Crystal & Space group & System & Method & Remark & Result \\
\hline
amorphous SiO2 with 4.1 OH per nm², carrying the product of O-H* + Ru(C6H6)(chd) → O-Ru(C6H6)(chd·H)* & - & H2 adsorbed, 1.45 nm² cell & ωB97M-V//r2SCAN+rVV10 & not checked against measurements; one patch of a glass that a learned potential made; the precursor's own reaction is doubtful; the reference surface relaxed to a lower form; the slab has a lower form & molecular adsorption energy (negative if bound) -0.11 eV \\
clean (111) surface of iridium & - & surface Ir atom (bonded to H and 9 Ir, and to Al of the adsorbate; 0.1 Å above the adsorbate-free surface's top heavy atom) beside reacted AlHMe2 (split into CH3Al (on Ir), H (on Ir) and CH3 (on Ir)), coverage = 0.98/nm2 & RPBE ΔSCF on r2SCAN+rVV10 geometries & its lab check passed, but had no case like this; other products may be lower & core-level Ir 4f7/2 binding energy (from the Fermi level, calibrated to one measured line) 60.68 eV; core-level Ir 4f7/2 binding-energy shift (relative to the substrate's own line) -0.13 eV \\
F⁻-induced Si–N bond scission in SiF$_{3}$-NHSiH$_{3}$ (a cluster representing silicon nitride) in water & - & no further explicit waters, etchant at 1 mol/L, associative path & ωB97M-V/SMD//B3LYP-D4 & this method missed its lab check; no saddle was found, so a constrained structure stands in for it; with so few waters the separated reactants lie too high, so the etchant seems too reactive & electronic energy of the second transition state relative to the separated reactants (Si-N breaks) 88.5 kJ/mol \\
gaseous RuF3 & - & - & PBE0-D3(BJ) & - & dipole moment 2.51 D; HOMO energy -8.29 eV; calculated HOMO-LUMO gap 3.76 eV; zero-point energy 15.0 kJ/mol; standard entropy at 298 K 321 J/(mol K) \\
gaseous c-C6H12⁺ & - & doublet, cation of: cyclohexane & ωB97X-D3(BJ) & - & least positive Hirshfeld charge on one CH2 group 0.12 e; most positive Hirshfeld charge on one CH2 group 0.21 e; lowest Hirshfeld spin population on one CH2 group 0.09; highest Hirshfeld spin population on one CH2 group 0.23 \\
amorphous InGaZnO4 of low density (5.53 g/cm³) & - & In atom (bonded to 4 O at 2.01 to 2.14 Å), defect-free, quenched sample 7 & HSE06 on r2SCAN geometries & such values missed their lab check, which had only other elements; a learned potential made the glass & quadrupole coupling C_Q of ¹¹⁵In 343 MHz \\
ruthenium metal & P6$_{3}$/mmc & exchange of a solute Sn atom with a neighboring Ru vacancy, d = 2.64 Å, Δ(x, y, z) = (0.33, 0.67, 0.5) in fractional coordinates & PBEsol + a wind-force scattering model & the same calculation in r2SCAN missed its lab check; its sign is often wrong in transition metals & electron-wind coefficient K, the wind's effective charge times the resistivity (negative if pushed along the electron flow) (current along the jump) 92 μΩ cm \\
surface reaction NH$_{2}$(ads) + O(ads) → NH(ads) + OH(ads) on Al/Co-terminated CoAl(110) & - & - & optB88-vdW//rev-vdW-DF2 & the same calculation in rev-vdW-DF2 missed its lab check; a lower minimum lies just before the saddle & activation barrier from the separately adsorbed reactants 0.96 eV \\
polar orthorhombic (Pca21) Hf$_{0.5}$Zr$_{0.5}$O$_{2}$ with La on 6.25% of the cation sites and compensating vacancies on 1.56% of the O sites & - & (111) film, in-plane biaxial strain +3%, a single quasi-random Hf$_{15}$Zr$_{15}$La$_{2}$O$_{63}$ configuration, best (lowest) unconstrained path found for reversing P in 32 f.u. & HSE06 on r2SCAN+rVV10 geometries & not checked against measurements & switching barrier 36.8 meV per formula unit \\
hydroxylated m-HfO$_{2}$($\bar{1}$11) with terminal and bridging OH coverages of 2.3 and 2.3 nm⁻² & - & C atom (bonded to 2 O and C) of intact adsorbed tBuCOOH, coverage = 0.76/nm2 & HSE06 ΔSCF on r2SCAN+rVV10 geometries & not checked against measurements; at best metastable, as a reacted form is lower; less sure, as electrons probably drifted into a level that the hole pulls down & core-level C 1s binding-energy shift (relative to C bonded to 2 O and C in gaseous tBuCOOH) -0.61 eV \\
the reaction SiClCH2CHCH2* → SiCH2CHCH2* + Cl* on Si-terminated IrSi(011) (axes b < a < c) & - & - & r2SCAN+rVV10//rev-vdW-DF2 & not checked against measurements & reaction energy (each species adsorbed separately) 0.16 eV \\
SiPh(OMe)3 adsorbed on TiN(111), with a full layer of O in the places of the next N & - & molecular adsorption, coverage 0.68 nm⁻² & r2SCAN+rVV10 & not checked against measurements; an idealized termination; a bond of the surface opens & adsorption energy (negative if bound) -1.60 eV \\
amorphous In-Ga-Zn oxide (In:Ga:Zn = 2:1:1) & - & Ga atom (neighbours O at 1.81, 1.84, 1.90 and 2.30 Å; H at 1.69 Å; nearest metal Zn at 2.93 Å; 1.69 Å from the defect) at interstitial H (charge -1; as H on metal; nearest metals Ga at 1.7 Å, Ga at 1.7 Å, Ga at 2.8 Å, Ga at 3.1 Å and Zn at 3.3 Å) & LAK on r2SCAN geometries & such values missed their lab check; a learned potential made the glass; usually not the lowest form at this charge; the sign means little, as η is near 1 & quadrupole coupling C_Q of ⁷¹Ga -18.4 MHz; field-gradient asymmetry η 0.93 \\
splitting of a free FeOBr molecule into neutral FeO and Br fragments & - & - & ωB97M-V//ωB97X-D3(BJ) & not checked against measurements; the double hybrid and the other functionals disagree & bond dissociation energy at 0 K 3.30 eV \\
SiH$_{2}$N(C(CH$_{3}$)(NCH(CH$_{3}$)$_{2}$))(CH(CH$_{3}$)$_{2}$)/Co(0001) & - & - & rev-vdW-DF2 & - & shortest bond from adsorbate N to surface Co 2.04 Å; shortest bond from adsorbate Si to surface Co 2.20 Å; shortest bond from adsorbate H to surface Co 1.61 Å; longest C-C bond length within the adsorbate 1.53 Å; longest C-N bond length within the adsorbate 1.51 Å; N-Si bond length within the adsorbate 1.88 Å \\
a free-standing (011) film of 8 cation layers cut from polar orthorhombic (Pca21) Hf0.5Zr0.5O2 & - & polar axis c, Hf and Zr in alternate planes, bare, faces named by its polarization as cut & r2SCAN+rVV10 & this method missed its lab check; the film left that phase as it relaxed, and what it became depends on the search & change from the bulk in the spacing between cation layers 1 and 2 (counted from the polarization's positive face) -36.4 %; change from the bulk in the spacing between cation layers 2 and 3 (counted from the polarization's positive face) 39.7 %; change from the bulk in the spacing between cation layers 3 and 4 (counted from the polarization's positive face) -28.5 %; change from the bulk in the spacing between cation layers 4 and 5 (counted from the polarization's positive face) 34.5 %; change from the bulk in the spacing between cation layers 5 and 6 (counted from the polarization's positive face) -28.5 %; change from the bulk in the spacing between cation layers 6 and 7 (counted from the polarization's positive face) 39.6 % \\
unsupported (111) nanosheet comprising 10 cationic layers of m-ZrO$_{2}$ (P21/c) & - & pristine surface & r2SCAN+rVV10 & not checked against measurements; the k-mesh can miss a band edge & electron affinity (from the bulk band edge, mean of both faces) 3.10 eV \\
splitting of a free OsOF$_{2}$ molecule into neutral OsOF and F fragments & - & - & CCSD(T)//ωB97X-D3(BJ) & not checked against measurements; some of this molecule's thresholds have a large triples correction & bond dissociation energy at 0 K 4.75 eV \\
silicon & - & Co substitutional (Co$_{Si}$), charge -1, spin 1, about Cs symmetry, nucleus: Si with 1 Co at 2.31 Å and 3 Si at 2.34 to 2.35 Å, 2.31 Å from the atom with the most spin & PBEsol on HSE06 geometries & - & net spin on the atom (in its Voronoi cell) 0.124 electrons \\
the aqueous cleavage of the Si-N bond of Si(CH2SiH3)(OH)2-NHSiH3 (a cluster model of SiCN) by HF & - & 3 further explicit waters, etchant at 1 mol/L, associative path & r2SCAN-D4/SMD//B3LYP-D4 & this method missed its lab check; ωB97M-V's Si-N barriers are far below those from measured etch rates & Gibbs energy barrier at 25 °C (largest rise from the reactants or any minimum reached first) 47.1 kJ/mol; log10 of the Eyring rate per bond in s⁻¹ (25 °C, 1 mol/L of etchant) 4.5 \\
F-doped amorphous In-Zn-O (one F_O, In:Zn = 1:3) & - & averaged over sites & HSE06 & a learned potential made the glass; not checked against measurements; some sites trap no further electrons; some of its traps are shallow in r2SCAN, and may ionise in a larger cell & transition level below conduction band (+1/-1) -1.20 eV \\
dimolybdenum carbide & Pbcn & interstitial H diffusion & r²SCAN & not checked against measurements & migration barrier for diffusion in three dimensions (without zero-point energy) 1.05 eV; migration barrier for diffusion in three dimensions (with zero-point energy) 1.12 eV \\
TiO$_{2}$ in its anatase form & - & pseudomorphic (001) layer, biaxial strain ε$_{∥}$ = -3%, I41/amd, indexed on the ideal anatase cell with b ≥ a & r2SCAN+rVV10 & not checked against measurements & lattice constant a 3.662 Å; lattice constant b 3.662 Å; lattice constant c 9.999 Å; volume per formula unit 33.52 Å³ \\
OH⁻ attack on Ge(SiH$_{3}$)$_{2}$(OH)–H (molecular model of SiGe) in water with rupture of the Ge–H bond & - & 3 extra explicit H2O, [etchant] = 1 M, associative pathway & ωB97M-V/C-PCM//B3LYP-D4 & this method missed its lab check; rough, as its top isn't a saddle; ωB97M-V's barriers for Ge and SiGe are far above those from measured etch rates & Gibbs energy barrier at 25 °C (largest rise from the reactants or any minimum reached first) 90.2 kJ/mol; log10 of the Eyring rate per bond in s⁻¹ (25 °C, 1 mol/L of etchant) -3.0 \\